Computed values

| Compound | System | Theory | Interatomic distance of the newly created H-N bond in the reaction product [Å] | Interatomic distance of the newly created N-Ga bond in the reaction product [Å] |
|---|---|---|---|---|
| bare GaN(10-10) | reaction N2H4 → NHNH2* + H* (dissociative adsorption), 0.99 nm² cell | r2SCAN+rVV10 | 1.02 | 1.97 |